{"compound": "TlSe-type In0.5Ga0.5Se", "method": "PET-OMat-S (machine-learned potential)", "average volume per atom [A^3/atom]": 26.8}